When a substitutional Os impurity at the O site in IrO$_{2}$ (space group P4$_{2}$/mnm, No. 136) is calculated with optB86b-vdW on r²SCAN geometries (remark: not checked against measurements), the heat of solution of osmium (references: bulk Os, O$_{2}$) is 7.27 eV. We ran LAK on r²SCAN geometries on an O atom (bonded to 3 Ga; 3.66 Å from the defect) at an O vacancy holding one H (charge +1; as H on metal; the missing O was bonded to 3 Ga; nearest metals Ga at 1.7 Å, Ga at 2.7 Å, Ga at 2.8 Å, Ga at 3.1 Å and Ga at 3.4 Å) in amorphous Ga-Zn oxide (Ga:Zn = 5:1) (remark: such values missed their lab check; a learned potential made the glass) and found that its oxygen-17 quadrupolar coupling C_Q is 4.53 MHz.